First-principles data

* MgGa2Se3Te (space group P1), +0.75% uniaxial strain along [010]: vdW-DF2 E_strained − E_unstrained 0.169 meV atom⁻¹, axial stress under uniaxial loading (tensile positive) 0.238 GPa
* GaAlAsSb (space group R3m), (0001) plane strained biaxially by -3%: LAK E_strained − E_unstrained 20.22 meV atom⁻¹, half-trace of the in-plane stress tensor (compression negative) -4.324 GPa
* TaPtSe3Te (space group Cm), -3.6% biaxial strain in the (100) plane: r2SCAN+D3(BJ) E_strained − E_unstrained 25.89 meV atom⁻¹, half-trace of the in-plane stress tensor (compression negative) -5.074 GPa
* antiperovskite Sr3PbO (space group Pm-3m), (110) plane strained biaxially by +1%: AM05 E_strained − E_unstrained 1.752 meV atom⁻¹, half-trace of the in-plane stress tensor (compression negative) 1.039 GPa
* In2Ga2As3Sb (space group P3m1), +1.6% uniaxial strain along [1-100]: SG4 E_strained − E_unstrained 1.464 meV atom⁻¹, axial stress under uniaxial loading (tensile positive) 1.110 GPa
* InSbSeTe2 (space group C2/m), +1% uniaxial deformation along [010]: HSE06+D3(BJ) E_strained − E_unstrained 0.517 meV atom⁻¹, axial stress under uniaxial loading (tensile positive) 0.606 GPa
* wurtzite MgTe (space group P63mc), -3% uniaxial strain along [11-20], other dimensions held: BLYP E_strained − E_unstrained 5.421 meV atom⁻¹, axial stress under uniaxial loading (tensile positive) -1.604 GPa
* germanium disulphide (space group P3_121), (0001) plane strained biaxially by -0.75%: DFT-PBEsol E_strained − E_unstrained 0.488 meV atom⁻¹, half-trace of the in-plane stress tensor (compression negative) -0.472 GPa